Calculated properties

Q: What does r²SCAN+rVV10 give for a single Ag adatom on bare α-Al2O3(0001)?
A: The adatom–O bond length (shortest) at the lowest-barrier diffusion transition state is 2.47 Å, the adatom height at the transition state of the easiest hop, relative to the clean surface's outermost atom is 1.93 Å, the q_Bader at the saddle point of the easiest hop is 0.03 e and the abs(μ_spin) on the adatom (Hirshfeld, easiest-hop saddle) is 0.68 μB.